Computed values

bixbyite In2O3 [Ia-3], Mo–Al complex (Mo_In–Al_In), charge +2, spin 1/2, on the In site with 6 O at a mean 2.18 Å and the In site with 6 O at a mean 2.19 Å, about C1 symmetry, nucleus: Mo with 6 O at 1.81 to 2.24 Å, part of the defect and with the most spin by DD-PBE0 on HSE06 geometries (remark: not checked against measurements) => quadrupole coupling constant e²qQ/h of ⁹⁵Mo -2.10 MHz